Relaxed structures from a DFT study of these cases:
- an O vacancy with added H near the interface of amorphous HfO2 on amorphous Al2O3
- an O vacancy near the interface of amorphous HfO2 on amorphous Al2O3

They can include metastable forms and reference structures, such as a clean host or a free molecule. Learned potentials proposed many of the starting structures, and made any amorphous part.

A periodic cell (Al52HHf40O157, charge +3), relaxed in r2SCAN:
250
Lattice="11 0 0 0 11 0 0 0 23.3476" pbc="T T T"
Al 3.311 7.155 0.035
O 0.746 4.497 0.148
Hf 0.052 6.531 0.256
Hf 1.19 9.472 0.312
Hf 4.679 2.247 0.434
O 9.66 3.074 0.504
O 3.761 5.439 0.54
O 2.43 0.132 0.579
O 7.091 7.23 0.652
Hf 8.159 1.833 0.796
Hf 8.044 8.921 1.044
Hf 4.477 9.984 1.038
O 10.027 8.202 1.14
O 1.761 7.602 1.206
O 4.395 7.819 1.375
O 8.579 10.968 1.475
O 7.474 4.952 1.59
O 0.953 1.891 1.674
Hf 5.372 5.78 1.814
O 6.305 9.806 1.786
O 4.404 1.086 2.031
O 5.054 3.712 1.954
O 10.174 5.596 2.018
Hf 0.03 3.714 2.109
O 0.855 9.889 2.326
O 7.068 1.754 2.64
Hf 2.304 0.675 2.755
O 3.438 9.872 2.832
O 1.673 4.352 2.924
Hf 2.872 7.929 3.111
Hf 10.627 8.403 3.115
O 8.43 9.02 3.147
Hf 8.457 5.253 3.316
O 3.909 6.236 3.342
Hf 7.382 10.866 3.322
O 9.532 3.455 3.538
O 6.583 6.425 3.503
Hf 5.267 2.559 3.635
O 1.117 7.229 3.676
O 3.418 1.827 4.116
O 9.416 6.977 4.156
O 7.072 3.961 4.349
O 8.93 0.526 4.496
O 1.23 0.8 4.459
Hf 2.607 4.978 4.476
O 4.516 4.168 4.566
Hf 7.46 7.923 4.705
O 6.294 9.708 4.655
Hf 8.363 2.487 5.037
O 10.741 9.159 4.983
O 6.422 1.548 5.193
O 3.167 8.157 5.261
Hf 10.713 0.098 5.487
O 1.79 3.464 5.538
Hf 5.793 5.509 5.502
O 7.804 6.027 5.7
O 1.374 6.018 5.888
O 5.744 7.525 5.854
Hf 10.499 7.207 6.04
Hf 4.682 9.288 5.97
O 4.128 0.217 6.058
Hf 2.574 1.604 6.058
O 10.252 2.045 6.177
O 10.103 5.121 6.156
O 8.535 8.64 6.204
O 3.901 5.527 6.607
O 1.407 0.018 6.872
O 4.253 2.755 6.851
O 8.132 3.181 6.904
Hf 0.686 4.219 7.047
Hf 5.613 1.232 7.18
Hf 2.662 7.064 7.153
O 0.9 8.212 7.266
O 9.901 10.615 7.431
O 6.331 5.026 7.455
Hf 8.44 5.124 7.472
O 7.695 0.822 7.597
Hf 7.938 9.834 7.618
O 5.868 10.066 7.632
O 1.598 2.483 7.847
O 9.564 6.988 7.841
O 3.677 8.716 7.837
Hf 9.42 1.823 8.063
Hf 4.702 4.176 8.24
O 10.099 3.848 8.414
O 1.532 5.626 8.383
Hf 0.655 9.931 8.35
O 3.889 0.795 8.675
O 5.886 2.544 8.789
O 3.977 6.071 9.266
O 10.99 0.828 9.384
O 8.491 9.287 9.416
Hf 4.29 9.916 9.394
O 8.383 5.529 9.537
Hf 2.162 1.646 9.611
O 3.247 3.546 9.594
O 2.112 10.417 9.783
Hf 9.453 7.337 9.851
O 8.871 2.23 10.001
O 0.232 8.512 9.958
O 5.831 8.484 10.058
Hf 2.237 5.14 10.177
O 5.839 0 10.419
O 0.865 3.733 10.494
Hf 9.581 4.101 10.501
Hf 5.489 2.039 10.725
Hf 4.706 7.045 10.842
O 5.53 4.104 10.854
O 3.444 8.651 10.936
O 10.557 6.021 10.975
Hf 7.281 9.686 11.078
O 3.644 1.574 11.221
Hf 10.151 0.975 11.297
O 8.383 7.873 11.479
Hf 1.437 9.126 11.483
O 1.243 1.47 11.634
O 8.241 0.34 11.776
O 3.086 6.1 11.865
O 10.192 2.827 12.12
O 8.288 4.462 12.059
Al 6.568 4.65 12.096
O 10.879 10.197 12.114
Al 0.902 3.248 12.226
O 6.155 6.434 12.162
O 6.413 2.141 12.608
Al 2.719 1.279 12.731
Al 10.699 6.298 12.729
O 0.999 7.563 12.815
Al 7.53 7.356 12.986
O 6.852 9.112 12.981
O 0.732 4.887 13.07
O 2.104 10.448 13.177
Al 8.081 1.388 13.32
O 2.276 2.983 13.345
H 5.057 5.874 13.518
Al 2.505 6.74 13.487
O 4.203 0.664 13.614
O 9.073 6.355 13.559
O 9.806 0.814 13.667
O 6.607 4.54 13.895
O 3.527 8.187 13.911
Al 0.278 10.741 13.897
Al 8.406 4.569 14.012
Al 5.589 1.582 14.114
O 8.61 2.833 14.306
O 4.531 5.832 14.344
Al 3.57 10.045 14.256
O 6.972 0.512 14.476
Al 6.832 9.749 14.646
Al 1.561 4.142 14.676
O 6.748 7.322 14.73
O 0.885 1.241 14.845
Al 10.212 2.164 14.91
O 2.093 5.88 15.027
Al 4.899 7.623 14.991
Al 5.478 4.517 15.218
O 5.153 9.499 15.221
O 10.818 9.664 15.206
O 10.835 3.874 15.275
O 5.219 2.745 15.427
O 8.211 9.208 15.607
O 8.427 5.221 15.795
O 3.073 10.832 15.772
Al 8.203 7.33 15.898
Al 2.184 1.371 16.04
O 2.401 3.22 15.981
O 9.984 7.104 16.19
O 9.676 1.236 16.322
Al 10.257 5.223 16.427
Al 9.311 10.433 16.373
Al 0.064 8.476 16.506
O 4.29 7.256 16.598
Al 2.34 6.292 16.807
O 5.866 4.904 16.901
O 1.64 7.943 17.145
Al 4.285 10.327 17.051
Al 5.535 2.341 17.216
O 0.766 5.519 17.305
O 7.261 2.862 17.354
Al 7.666 4.684 17.353
O 5.358 0.661 17.454
O 7.347 7.148 17.468
O 8.01 0.007 17.591
Al 8.54 1.679 17.569
O 10.346 9.702 17.631
O 2.526 1.557 17.738
Al 2.558 3.399 17.782
Al 5.59 7.573 17.78
O 9.601 4.415 17.928
O 3.219 5.168 17.896
O 5.475 9.287 17.948
O 2.917 10.084 18.214
O 4.435 3.149 18.422
Al 4.92 4.954 18.491
Al 6.774 10.314 18.624
Al 2.092 8.661 18.712
O 1.173 3.548 18.921
Al 0.183 5.053 19
O 9.134 2.079 19.146
O 7.619 5.135 19.087
O 5.308 6.575 19.169
Al 10.681 10.388 19.237
Al 2.664 0.522 19.271
Al 7.991 7.009 19.265
O 7.584 8.902 19.443
O 0.836 0.66 19.529
O 9.709 6.927 19.507
Al 8.824 3.861 19.611
O 0.666 9.005 19.698
O 1.114 6.27 19.953
O 3.058 7.922 19.951
O 6.683 0.451 20.085
Al 0.974 2.329 20.192
O 2.731 2.008 20.293
O 5.35 4.437 20.294
Al 3.967 3.21 20.422
O 9.435 10.789 20.388
Al 8.252 1.285 20.53
O 10.294 4.238 20.535
Al 10.993 7.565 20.467
O 3.759 10.654 20.547
Al 2.682 6.314 20.794
O 7.849 3.059 20.893
Al 5.725 6.11 20.995
O 7.255 7.019 20.993
O 2.971 4.535 21.137
Al 7.24 8.767 21.16
Al 3.974 8.896 21.152
Al 5.274 0.3 21.266
O 5.057 2.243 21.454
O 5.655 9.392 21.525
Al 6.381 3.497 21.662
O 4.319 6.971 21.733
O 0.467 2.408 21.911
Al 9.547 10.635 22.13
O 0.093 8.091 22.188
O 8.468 1.008 22.314
Al 10.378 3.868 22.337
O 6.394 5.112 22.425
O 8.387 9.308 22.416
O 1.935 6.345 22.45
O 9.448 5.545 22.722
O 3.117 8.964 22.799
Al 2.502 4.551 22.912
O 0.097 10.956 22.875
O 5.143 0.358 23.056
O 2.813 2.779 23.245
Al 1.335 1.525 23.276
O 6.606 2.721 23.318
Al 7.785 5.724 23.334

A periodic cell (Al52HHf40O157, charge +3), relaxed in r2SCAN:
250
Lattice="11 0 0 0 11 0 0 0 23.3476" pbc="T T T"
Al 3.295 7.166 0.045
O 0.731 4.513 0.139
Hf 0.038 6.553 0.235
Hf 1.181 9.489 0.323
Hf 4.666 2.266 0.448
O 9.65 3.091 0.5
O 3.747 5.448 0.54
O 2.421 0.147 0.586
O 7.097 7.259 0.637
Hf 8.162 1.837 0.792
Hf 8.052 8.947 1.042
O 10.042 8.235 1.119
Hf 4.475 9.989 1.052
O 1.749 7.612 1.208
O 4.392 7.825 1.377
O 8.582 10.98 1.478
O 7.465 4.971 1.582
O 0.938 1.901 1.675
Hf 5.362 5.787 1.817
O 6.307 9.821 1.786
O 4.402 1.096 2.039
O 5.051 3.721 1.956
O 10.172 5.621 2.008
Hf 0.029 3.734 2.101
O 0.846 9.902 2.332
O 7.072 1.762 2.634
Hf 2.303 0.69 2.756
O 3.43 9.879 2.833
O 1.674 4.357 2.921
Hf 2.868 7.932 3.122
Hf 10.627 8.399 3.109
O 8.433 9.022 3.14
Hf 8.453 5.26 3.308
O 3.9 6.236 3.332
Hf 7.385 10.877 3.33
O 9.535 3.468 3.528
O 6.582 6.426 3.504
Hf 5.277 2.564 3.641
O 1.115 7.232 3.682
O 3.423 1.842 4.115
O 9.415 6.976 4.151
O 7.079 3.962 4.347
O 8.944 0.53 4.486
O 1.244 0.799 4.464
Hf 2.617 4.968 4.475
O 4.531 4.177 4.565
Hf 7.464 7.921 4.703
O 6.303 9.703 4.651
Hf 8.377 2.492 5.029
O 10.744 9.156 4.974
O 6.439 1.539 5.178
O 3.176 8.153 5.256
Hf 10.723 0.091 5.482
O 1.801 3.456 5.536
Hf 5.808 5.505 5.519
O 7.815 6.025 5.706
O 1.389 6.009 5.883
O 5.752 7.521 5.854
O 4.15 0.216 6.036
Hf 10.509 7.2 6.035
Hf 4.691 9.284 5.968
Hf 2.592 1.599 6.059
O 10.264 2.045 6.165
O 10.114 5.116 6.153
O 8.547 8.632 6.199
O 3.915 5.519 6.613
O 4.275 2.755 6.849
O 1.428 0.003 6.866
O 8.141 3.179 6.898
Hf 0.694 4.21 7.043
Hf 5.626 1.226 7.183
Hf 2.674 7.051 7.157
O 0.911 8.204 7.255
O 9.919 10.606 7.418
O 6.348 5.027 7.474
Hf 8.458 5.121 7.481
O 7.708 0.813 7.585
Hf 7.958 9.824 7.616
O 5.885 10.055 7.622
O 1.61 2.471 7.836
O 9.582 6.982 7.84
O 3.689 8.708 7.83
Hf 9.43 1.819 8.047
Hf 4.713 4.173 8.254
Hf 0.686 9.919 8.344
O 10.11 3.836 8.414
O 1.53 5.624 8.375
O 3.898 0.772 8.632
O 5.898 2.538 8.797
O 3.984 6.061 9.265
O 0.008 0.808 9.352
O 8.539 9.274 9.406
Hf 4.323 9.902 9.383
Hf 2.207 1.632 9.587
O 3.237 3.548 9.581
O 8.426 5.519 9.551
O 2.143 10.398 9.776
Hf 9.51 7.316 9.861
O 8.878 2.206 9.985
O 0.301 8.471 9.963
O 5.854 8.472 10.038
Hf 2.219 5.135 10.175
O 5.884 10.998 10.385
O 0.858 3.709 10.508
Hf 9.586 4.069 10.52
Hf 5.575 2.041 10.749
O 5.54 4.099 10.884
Hf 4.736 7.018 10.852
O 3.492 8.65 10.934
O 10.614 5.991 10.982
Hf 7.306 9.662 11.052
Hf 10.188 0.914 11.242
O 3.712 1.583 11.188
O 8.482 7.901 11.491
Hf 1.507 9.057 11.489
O 1.293 1.435 11.588
O 8.295 0.302 11.771
O 3.076 6.09 11.831
O 10.195 2.72 12.121
O 8.285 4.426 12.063
Al 6.554 4.71 12.125
O 6.266 6.479 12.065
O 10.95 10.176 12.104
Al 0.905 3.172 12.223
O 6.478 2.099 12.621
Al 2.795 1.249 12.683
Al 10.764 6.241 12.744
O 1.046 7.525 12.883
Al 7.585 7.348 12.962
O 6.887 9.107 12.955
O 0.709 4.779 13.081
O 2.165 10.482 13.147
Al 8.123 1.338 13.318
O 2.236 2.871 13.392
O 4.277 0.643 13.581
O 9.119 6.323 13.555
Al 2.768 6.604 13.577
O 9.812 0.696 13.763
Al 0.37 10.755 13.844
O 6.609 4.572 13.905
O 3.562 8.219 13.884
Al 8.398 4.538 14.007
Al 5.635 1.583 14.128
H 0.508 8.502 14.197
Al 3.628 10.041 14.244
O 8.633 2.799 14.291
O 4.392 5.871 14.349
O 7.007 0.486 14.505
Al 6.842 9.711 14.62
Al 1.518 4.105 14.687
O 6.796 7.355 14.715
Al 4.91 7.545 14.95
O 0.296 9.214 14.859
O 0.822 1.124 14.99
Al 10.187 2.105 14.963
O 1.977 5.86 15.046
Al 5.358 4.607 15.124
O 5.187 9.489 15.238
O 10.817 3.81 15.327
O 5.199 2.778 15.39
O 8.278 9.24 15.592
O 3.108 10.848 15.745
O 8.424 5.222 15.802
Al 8.202 7.297 15.898
O 2.387 3.208 15.99
Al 2.207 1.363 16.054
O 9.969 7.102 16.207
O 9.538 1.244 16.368
Al 10.235 5.183 16.446
Al 0.077 8.43 16.502
Al 9.039 10.52 16.528
O 4.276 7.313 16.596
Al 2.303 6.272 16.799
O 5.814 4.938 16.856
Al 4.297 10.323 17.023
Al 5.475 2.377 17.176
O 1.63 7.919 17.162
Al 7.593 4.709 17.331
O 0.731 5.507 17.327
O 5.319 0.695 17.447
O 7.193 2.902 17.377
O 10.398 9.823 17.418
O 7.326 7.189 17.46
Al 8.473 1.764 17.637
O 7.92 0.076 17.745
O 2.53 1.562 17.748
Al 2.541 3.405 17.788
Al 5.563 7.601 17.77
O 9.571 4.4 17.946
O 3.186 5.183 17.903
O 5.45 9.311 17.988
O 2.91 10.088 18.189
O 4.406 3.177 18.416
Al 4.895 4.981 18.468
Al 2.096 8.665 18.697
Al 6.688 10.33 18.733
O 1.16 3.54 18.937
Al 0.168 5.039 19.016
O 7.58 5.165 19.067
O 9.123 2.116 19.184
O 5.287 6.6 19.163
Al 10.674 10.423 19.156
Al 2.677 0.522 19.259
Al 7.946 7.026 19.267
O 0.841 0.657 19.512
O 9.662 6.964 19.494
O 7.546 8.917 19.475
Al 8.791 3.908 19.624
O 0.596 8.999 19.575
O 1.08 6.28 19.956
O 3.01 7.948 19.98
O 6.652 0.484 20.147
Al 0.981 2.315 20.198
O 2.733 2.003 20.297
O 5.329 4.454 20.289
O 9.433 10.796 20.333
Al 3.95 3.23 20.419
Al 10.96 7.586 20.437
O 10.264 4.278 20.543
O 3.757 10.654 20.54
Al 8.239 1.313 20.551
Al 2.647 6.328 20.799
O 7.823 3.09 20.904
Al 5.694 6.117 20.996
O 7.231 7.015 21.003
O 2.945 4.548 21.135
Al 7.219 8.758 21.196
Al 3.961 8.9 21.17
Al 5.241 0.324 21.299
O 5.026 2.27 21.475
O 5.639 9.399 21.552
Al 6.355 3.513 21.677
O 4.296 6.985 21.732
O 0.456 2.422 21.904
Al 9.569 10.63 22.08
O 0.088 8.119 22.151
O 8.505 1.015 22.305
Al 10.364 3.884 22.334
O 6.358 5.125 22.441
O 8.394 9.325 22.405
O 1.918 6.361 22.455
O 9.431 5.566 22.719
O 3.108 8.978 22.812
O 0.107 10.966 22.846
Al 2.488 4.562 22.914
O 5.124 0.374 23.072
Al 1.323 1.536 23.278
O 6.601 2.716 23.318
O 2.797 2.791 23.253
Al 7.767 5.745 23.326

A periodic cell (Al52HHf40O157, charge +3), relaxed in r2SCAN:
250
Lattice="11 0 0 0 11 0 0 0 23.3476" pbc="T T T"
O 0.751 4.508 0.15
Al 3.311 7.163 0.051
Hf 0.061 6.543 0.253
Hf 1.195 9.483 0.323
Hf 4.684 2.254 0.418
O 9.668 3.088 0.51
O 2.435 0.143 0.575
O 3.756 5.448 0.553
O 7.106 7.255 0.633
Hf 8.168 1.847 0.801
Hf 4.496 9.985 1.038
Hf 8.069 8.936 1.063
O 1.75 7.614 1.237
O 10.046 8.215 1.153
O 4.408 7.812 1.387
O 8.585 10.976 1.475
O 7.493 4.976 1.583
O 0.965 1.903 1.677
Hf 5.396 5.779 1.788
O 6.316 9.805 1.812
O 5.068 3.713 1.936
O 4.417 1.092 2.02
O 10.197 5.619 2.026
Hf 0.056 3.73 2.107
O 0.856 9.914 2.339
O 7.093 1.755 2.648
Hf 2.305 0.666 2.747
O 3.442 9.872 2.808
O 1.688 4.365 2.944
Hf 2.926 7.924 3.148
Hf 10.679 8.385 3.119
O 8.466 9.037 3.164
Hf 8.486 5.272 3.315
Hf 7.393 10.867 3.338
O 3.973 6.226 3.381
O 9.55 3.469 3.533
O 6.611 6.455 3.478
Hf 5.274 2.537 3.606
O 1.166 7.216 3.737
O 3.449 1.764 4.126
O 9.465 6.99 4.164
O 7.073 3.957 4.31
O 8.954 0.537 4.502
O 1.236 0.797 4.459
O 4.518 4.122 4.547
Hf 2.629 4.984 4.505
Hf 7.508 7.935 4.717
O 6.325 9.716 4.695
Hf 8.375 2.496 5.007
O 10.778 9.148 5.001
O 6.433 1.54 5.169
O 3.224 8.184 5.234
Hf 5.807 5.516 5.387
Hf 10.727 0.091 5.49
O 1.817 3.445 5.54
O 7.838 5.996 5.62
O 5.799 7.517 5.871
Hf 2.592 1.581 6.043
O 1.414 5.983 5.966
Hf 10.601 7.176 6.031
Hf 4.706 9.245 6.012
O 4.144 0.189 6.134
O 10.13 5.101 6.129
O 10.309 2.059 6.19
O 8.555 8.627 6.233
O 3.923 5.518 6.505
O 4.271 2.73 6.83
O 1.426 0.001 6.876
O 8.156 3.181 6.872
Hf 0.672 4.148 7.049
Hf 5.647 1.232 7.155
Hf 2.714 6.95 7.306
O 0.984 8.167 7.294
O 6.356 5.046 7.356
Hf 8.461 5.135 7.416
O 9.921 10.609 7.444
O 7.714 0.813 7.536
Hf 7.958 9.827 7.631
O 5.891 10.056 7.714
O 9.629 6.965 7.829
O 1.662 2.46 7.862
O 3.719 8.667 7.882
Hf 9.42 1.816 8.046
Hf 4.749 4.207 8.138
Hf 0.683 9.881 8.332
O 10.079 3.829 8.438
O 1.53 5.491 8.434
O 5.978 2.614 8.727
O 4.037 0.839 8.809
O 3.884 6.075 9.066
O 0.007 0.803 9.403
O 8.476 9.283 9.44
Hf 4.337 9.896 9.415
O 8.304 5.568 9.479
O 3.495 3.407 9.641
Hf 2.072 1.606 9.661
O 2.142 10.339 9.735
Hf 9.446 7.299 9.854
O 8.837 2.152 9.971
O 0.215 8.464 9.957
Hf 2.364 5 10.18
O 5.807 8.441 10.158
O 5.816 0.037 10.506
Hf 5.199 2.012 10.493
O 1.14 3.489 10.47
Hf 9.353 4.079 10.509
O 5.529 4.638 10.586
Hf 4.99 6.656 10.751
O 10.494 5.88 10.949
O 3.482 8.77 11.147
Hf 7.269 9.679 11.118
O 3.464 1.408 11.226
Hf 10.114 0.957 11.287
O 8.437 7.901 11.511
Hf 1.331 9.076 11.533
O 1.122 1.342 11.751
O 3.231 6.08 11.752
O 8.179 0.409 11.851
O 10.185 2.864 12.018
O 8.097 4.317 12.017
H 3.876 8.701 12.043
Al 0.911 3.17 12.213
Al 6.364 4.482 12.184
O 6.277 6.401 12.211
O 10.79 10.119 12.153
O 5.839 2.604 12.399
Al 10.78 6.203 12.694
O 1.102 7.45 12.735
Al 2.643 1.19 12.783
O 0.821 4.806 12.995
Al 7.582 7.319 13.009
O 6.874 9.119 13.007
O 2.049 10.396 13.248
Al 8.208 1.339 13.409
O 2.268 2.9 13.364
O 9.133 6.232 13.487
Al 2.788 6.606 13.517
O 4.166 0.644 13.608
O 9.876 0.835 13.676
O 3.617 8.238 13.806
Al 0.293 10.728 13.935
Al 5.445 1.774 13.971
O 6.586 4.552 13.978
Al 8.353 4.578 14.026
O 6.841 0.662 14.298
O 8.637 2.839 14.263
O 4.378 5.891 14.341
Al 3.578 10.047 14.306
Al 6.777 9.876 14.614
Al 1.56 4.135 14.663
O 6.806 7.296 14.739
O 0.876 1.23 14.916
Al 4.947 7.559 14.931
Al 10.25 2.19 14.952
O 1.982 5.902 15.013
Al 5.329 4.652 15.163
O 5.16 9.525 15.235
O 10.774 9.675 15.232
O 10.838 3.892 15.263
O 5.103 2.84 15.368
O 8.152 9.32 15.584
O 8.443 5.204 15.802
O 3.05 10.826 15.799
Al 8.165 7.437 15.94
O 2.378 3.236 15.993
Al 2.2 1.383 16.07
O 9.928 7.155 16.199
O 9.602 1.256 16.304
Al 10.225 5.24 16.427
Al 9.299 10.454 16.399
Al 0.045 8.492 16.528
O 4.305 7.355 16.58
Al 2.288 6.309 16.778
O 5.829 4.944 16.874
Al 5.474 2.408 17.128
O 1.626 7.969 17.148
Al 4.303 10.348 17.054
O 7.215 2.878 17.302
Al 7.615 4.68 17.308
O 0.723 5.562 17.311
O 5.31 0.736 17.353
O 7.326 7.228 17.491
O 7.993 0.011 17.619
Al 8.473 1.693 17.567
O 10.33 9.725 17.652
O 2.515 1.585 17.763
Al 2.55 3.432 17.785
Al 5.565 7.633 17.787
O 9.609 4.41 17.936
O 3.197 5.216 17.866
O 5.489 9.349 18.014
O 2.929 10.103 18.23
O 4.411 3.197 18.41
Al 4.901 5 18.463
Al 2.096 8.681 18.713
Al 6.831 10.285 18.696
O 1.18 3.584 18.935
Al 0.161 5.076 19.003
O 7.606 5.151 19.043
O 9.089 2.096 19.13
O 5.293 6.609 19.17
Al 2.67 0.541 19.282
Al 7.989 7.006 19.267
Al 10.686 10.413 19.253
O 0.839 0.683 19.544
O 9.71 6.913 19.51
O 7.632 8.896 19.5
Al 8.816 3.881 19.589
O 0.661 9.018 19.697
O 1.108 6.28 19.967
O 3.048 7.941 19.965
O 6.687 0.463 20.101
Al 0.986 2.357 20.197
O 2.74 2.027 20.305
O 5.359 4.457 20.287
Al 3.977 3.232 20.406
O 9.438 10.822 20.395
Al 8.251 1.314 20.539
O 10.284 4.24 20.536
Al 10.99 7.577 20.467
O 3.758 10.666 20.569
Al 2.676 6.331 20.8
O 7.854 3.092 20.9
Al 5.708 6.118 20.996
O 7.257 6.996 21.005
O 2.981 4.554 21.139
Al 7.248 8.742 21.205
Al 3.974 8.906 21.162
Al 5.279 0.309 21.27
O 5.06 2.26 21.455
O 5.662 9.389 21.531
Al 6.381 3.516 21.666
O 4.314 6.986 21.743
O 0.471 2.423 21.915
Al 9.55 10.655 22.135
O 0.096 8.104 22.19
O 8.471 1.027 22.32
Al 10.375 3.877 22.335
O 8.402 9.319 22.432
O 6.365 5.124 22.452
O 1.938 6.361 22.463
O 9.454 5.558 22.723
O 3.124 8.969 22.819
Al 2.507 4.56 22.912
O 0.101 10.967 22.882
O 5.162 0.362 23.057
O 2.816 2.79 23.246
Al 1.34 1.537 23.275
O 6.615 2.729 23.318
Al 7.787 5.745 23.319
